Calculated properties

Within EAM (force field), Ni<sub>2</sub>PtFe<sub>3</sub> (space group Cmmm, no. 65) is found to have a bulk modulus B<sub>0</sub> of 159 GPa.